Simulation summary

Q: What does HSE06 hybrid DFT give for CaLaFeO4 [C2221, no. 20]?
A: The calculated least direct gap is 3.53 eV.

Task: estimate the HSE06 hybrid DFT result for monoclinic europium phosphate.
Answer: calculated least direct gap 2.89 eV

Q: What does HSE06 hybrid DFT give for Rb2KZrOF5 [I4mm, no. 107]?
A: The calculated least direct gap is 6.32 eV and the calculated band gap with spin-orbit coupling is 6.32 eV.

Q: What does HSE06 hybrid DFT give for C14H17NO2 [P21, no. 4]?
A: The calculated least direct gap is 5.59 eV and the calculated band gap with spin-orbit coupling is 5.55 eV.